Calculated properties

* MoOCl4 adsorbed on Mo(110): RPBE//rev-vdW-DF2 (remark: the same calculation in rev-vdW-DF2 missed its lab check on binding energies; some starts fell apart, so it may be short-lived) harmonic free energy of adsorption at 10 Pa (200 °C) -2.53 eV, harmonic free energy of adsorption at 10 Pa (300 °C) -2.26 eV, harmonic free energy of adsorption at 10 Pa (400 °C) -1.99 eV